Calculated properties

With DFT (r2SCAN), we obtain for AuSnY2 in P2_1/m, no. 11 a unscreened plasma energy of free electrons of 3.05 eV, a least unscreened plasma energy over polarisations of 2.11 eV, a lowest plasmon of 12.99 eV, a plasmonic quality −ε1/ε2 at 633 nm of 0.06, a sunlight absorbed by an opaque piece of 50 % and a daylight through a 10 nm film of 34 %.

With DFT (r2SCAN), we obtain for Cu2Gd2Tl in Cmmm, no. 65 a magnetisation of 1.61 T and a spin polarisation at Fermi level of 20 %.

Calculations on C3Sc3W in Cmcm, no. 63 with DFT (r2SCAN) yield a resistivity times mean free path along worst axis of 39.3 ×10⁻¹⁶ Ω m².

Calculations on Hf2PdAl3 in P63/mmc with DFT (r2SCAN) yield a states at the Fermi level of 0.59 per eV per atom.

Calculations on C4H7CdN3O6S in P-1, no. 2 with r²SCAN+rVV10 yield a mean Bader basin volume (Cd) of 14.7 Å³, a mean Bader basin volume (C) of 6.1 Å³, a mean Bader basin volume (O) of 16.2 Å³, a mean Bader basin volume (N) of 13.7 Å³, a mean Bader basin volume (H) of 2.5 Å³ and a mean Bader basin volume (S) of 29.4 Å³.

Calculations on P2Pt3 in C2/c, no. 15 with DFT (r2SCAN) yield a mean Bader charge (Pt) of -0.21 e and a mean Bader charge (P) of 0.31 e.

With r²SCAN+rVV10 shifted to the HSE06 gap, we obtain for C6H6KLiO7 in P-1 a refractive index at long wavelengths of 1.60, an electronic permittivity of 2.55, a refractive index at 589 nm of 1.61, a birefringence at long wavelengths of 0.123, a birefringence at 589 nm of 0.130 and a Abbe number of 64.

Calculations on CrO4Ti in P2_1/c, no. 14 with r²SCAN+U yield a field gradient Vzz (Cr) of -6.51 ×10²¹ V/m², a field gradient's asymmetry (Cr) of 0.25, a quadrupole coupling size (Cr) of 23.6 MHz, a highest NQR line (Cr) of 11.9 MHz, a field gradient Vzz (Ti) of 3.25 ×10²¹ V/m² and a field gradient's asymmetry (Ti) of 0.31.